Simulation summary

tetragonal Ir₂HfTiY (I4̄m2), lattice fixed to that of YTiNbIr₂ by r²SCAN -> ρ_ph(300 K) in the ab plane 45.48 uOhm cm, phonon-limited resistivity along the c axis at 300 K 40.50 uOhm cm, electron-phonon interaction constant lambda 0.387, electron mean free path (EMFP) at 300 K 4.178 nm